Calculated properties

CsTlFe<sub>2</sub>Cl<sub>8</sub> (No. 12) by HSE06 -> calculated VBM–CBM gap 3.35 eV
BaTi<sub>4</sub>O<sub>6</sub> (No. 25) by HSE06 -> calculated VBM–CBM gap 0.30 eV
InGeF3 (P21) by HSE06 -> calculated VBM–CBM gap 2.56 eV
NaMgCoH6 (F-43m) by HSE06 -> calculated VBM–CBM gap 4.45 eV